Compound & Case & Method & Remark & Mean length of the stretching bonds [Å] \\
\hline
clean (110) surface of molybdenum & band of the C-C stretch of CH bonded to two C and Mo (mixed with the bend of CH bonded to two C and Mo; bend of CH bonded to two C and two Mo; the 2nd highest in wavenumber of 3 such; 2 modes per cell) at the reacting site after the step aniline → NHPh* + H* (aniline dissociates at a bond to H), supercell cross-section 1.1 nm² & DFT-PBEsol & the product may have lower forms & 1.451 \\
α-cristobalite SiO$_{2}$(101) with a single-silanol density of 4.9 nm⁻² & band of the Ru-O stretch of O bonded to C and Ru (mixed with the skeletal bend at Ru bonded to four O; one mode per cell) at the reacting site after the step O-Ru(C5H5)* + HCOOH → O-Ru(O2CH)* + CpH (earlier: RuCp2 binds at O-H and loses Cp as CpH), supercell cross-section 1.6 nm² & DFT-PBEsol & the product may have lower forms & 2.038 \\
Si(110) surface with all other sites capped by H & band of the Si-Si stretch of SiH3 bonded to Si (mixed with the Ge-Si stretch of SiH2 bonded to Ge and Si; one mode per cell) at the reacting site after the step Si2H6(g) → Si2H5* + H* (at two bonded surface atoms (bare Si and bare Ge)), supercell cross-section 1.3 nm² & rev-vdW-DF2 & the product may have lower forms & 2.351 \\
hydroxyl-terminated monoclinic HfO$_{2}$(-111) with 2.3 terminal and 2.3 bridged OH per nm² & band of the Hf-O stretch of OH bonded to Hf (mixed with the torsion of OH bonded to Hf; one mode per cell) at the reacting site before the step OH* + MeSO3H → O3SMe* + H2O, supercell cross-section 1.3 nm² & rev-vdW-DF2 & - & 2.050 \\